DFT results

Crystal; Space group; Case; Method; Remark; Result; experimental value
GaInO3; P2/m; -; HSE06 hybrid DFT; doubtful: it includes the strain energy of another functional's geometry; formation energy per atom -1.60 eV atom⁻¹; -
trigonal AuCuIn2Bi4; P3m1, trigonal; -1% biaxial strain in the (0001) plane; DFT (PBEsol); -; "D(E) averaged from about 0.2 eV below to about 0.2 eV above E_F 0.470 states/eV per atom; strain energy 1.057 meV per atom; average in-plane stress (tensile positive) -0.620 GPa"; -
trigonal TaSiGe; P3_112, trigonal; -2.4% uniaxial strain along [0001], other dimensions held; optB86b-vdW; -; D(E) averaged from about 0.2 eV below to about 0.2 eV above E_F 0.331 states/eV per atom; -
trigonal Rb2CuNiCl6; P-3m1, trigonal; +1% biaxial strain in the (0001) plane; r2SCAN meta-GGA; -; calculated energy band gap 0.00 eV; -
monoclinic Cu2InAlO4; P2/m, monoclinic; -1% biaxial strain in the (100) plane; r2SCAN meta-GGA; -; "orientationally averaged effective hole mass (harmonic average) 1.166 m0; strain energy 1.879 meV per atom; average in-plane stress (tensile positive) -2.295 GPa"; -
monoclinic AsSb; P2_1/m, monoclinic; -; MACE-MPA-0 (machine-learned potential); doubtful: it includes the strain energy of another functional's geometry; formation energy per atom 0.04 eV atom⁻¹; -
IrAg7; Fm-3m; at 9 GPa; DFT (PBEsol); -; calculated energy band gap 0.00 eV; -
monoclinic AgCuSe6; C2/m, monoclinic; -; r2SCAN+rVV10; doubtful: two programs disagree under rev-vdW-DF2; lattice parameter a 14.59 Å; -
orthorhombic YGeNO2; Imma, orthorhombic; -; M05; -; calculated energy band gap 3.76 eV; -
rhombohedral VMn3Se6; R-3, rhombohedral; -; r2SCAN meta-GGA; -; "lattice parameter a 6.443 Å; unit-cell edge length c 17.46 Å; ρ 5.472 g/cc; mean NN distance 2.553 Å; minimum first-shell distance around Se 2.548 Å; maximum first-shell bond length around selenium 2.630 Å"; -
monoclinic C2H8IN; C2/m, monoclinic; -; ωB97X; -; calculated min. direct gap 10.08 eV; -
monoclinic TaTiVHfS8; P2/m, monoclinic; -; PBEsol+DMFT; -; "largest persistent d-electron local moment in the paramagnet 1.696 μ_B; max. d-shell μ_inst 2.272 μ_B; mass enhancement m*/m 2.952"; -
monoclinic C20H8N2S4; P2_1, monoclinic; at 1.5 GPa; HSE12; -; calculated energy band gap 2.55 eV; -
orthorhombic carbon disulfide; Cmce, orthorhombic; -; G0W0+BSE; -; "binding energy of the lowest zero-momentum exciton 2.966 eV; lowest optically allowed excitonic transition energy 5.360 eV; n at 589 nm including e–h interaction 1.730"; -
orthorhombic C2H6Cl5SeTa; Cmc2_1, orthorhombic; -1% biaxial strain in the (001) plane; r2SCANh; -; calculated energy band gap 3.22 eV; -
ScMnCl5; C2/c; spins up-down-up-down; HSE06 hybrid DFT; doubtful: the step to a band edge, which was taken from another method's bands, may not hold here; calculated energy band gap 4.50 eV; -
triclinic Ba4TeSI2; P-1, triclinic; -; DFT (PBEsol); -; formation energy per atom -1.76 eV atom⁻¹; -
orthorhombic Co8InGeAl6; Fmmm, orthorhombic; -; DFT (PBEsol); -; "ρ 7.248 g/cc; mean NN distance 2.446 Å; lattice parameter a 5.780 Å; b 8.082 Å; unit-cell edge length c 16.10 Å; mean distance between the germanium site and the 8 closest atoms 2.476 Å"; -
willemite-II Si3N4; I-43d; +1.5% biaxial strain in the (001) plane, other dimensions held; DFT (PBEsol); -; ε_s 9.6; unstrained Si3N4 (amorphous): static permittivity = 7 (low-frequency)
trigonal RuCoNi2Al6; P3m1, trigonal; -; r2SCAN meta-GGA; -; volume per atom 14.0 Å³/atom; -
Ta2Zn; Fmmm; -; r2SCAN meta-GGA; -; "lattice parameter a 3.564 Å; b 4.315 Å; unit-cell edge length c 13.14 Å; ρ 14.05 g/cc; mean NN distance 2.788 Å; minimum first-shell distance around Ta 2.788 Å"; -
trigonal KPtO6I; P312, trigonal; -; MACE-MPA-0 (machine-learned potential); -; volume per atom 16.2 Å³/atom; -
rhombohedral MgCdZn2O4; R3m, rhombohedral; -; MACE-MPA-0 (machine-learned potential); -; "elastic stiffness coefficient c44 24.77 GPa; Poisson's ratio ν_H in the Hill approximation 0.361; longitudinal wave velocity of the polycrystalline aggregate 5.389 km/s; transverse sound velocity v_t of the polycrystalline aggregate 2.513 km/s; Debye temperature derived from elastic moduli 354.6 K"; -
trigonal Ti3STe5; P3m1, trigonal; -; rev-vdW-DF2; -; D(E) averaged from about 0.2 eV below to about 0.2 eV above E_F 0.508 states/eV per atom; -
HfTa2Fe3; P4/mmm; on the lattice of NbTa2Fe3; DFT (PBEsol); -; "transverse sound velocity v_t of the polycrystalline aggregate 2.378 km/s; Debye temperature derived from elastic moduli 331.1 K"; -
tetragonal AgCo4; I4/m, tetragonal; +1.5% biaxial strain in the (001) plane; DFT (PBEsol); -; "strain energy 2.851 meV per atom; average in-plane stress (tensile positive) 2.489 GPa"; -
trigonal GeSi8C3; P3m1, trigonal; -; r2SCAN meta-GGA; -; D(E) averaged from about 0.4 eV below to about 0.4 eV above E_F 0.157 states/eV per atom; -
tetragonal Y6AlN7; I4/mmm, tetragonal; -; DFT (PBEsol); doubtful: the gap is so narrow that the bands may be crossed or inverted; calculated min. direct gap 0.057 eV; -
orthorhombic RuNi4; Immm, orthorhombic; -; PBEsol+DMFT; -; "largest persistent d-electron local moment in the paramagnet 0.243 μ_B; max. d-shell μ_inst 1.570 μ_B; mass enhancement m*/m 1.767"; -
HfZrCu2Ga2; P-6m2; P-6m2 order with 25% unlike pairs; r2SCAN+rVV10; -; calculated energy band gap 0.00 eV; -
cubic NbGaF3; Pm-3m, cubic; -; DFT (PBEsol); -; D(E) averaged from about 0.2 eV below to about 0.2 eV above E_F 1.161 states/eV per atom; -
Mg6Ag2Ga; P-3m1; -; DFT (PBEsol); -; D(E) averaged from about 0.2 eV below to about 0.2 eV above E_F 0.294 states/eV per atom; -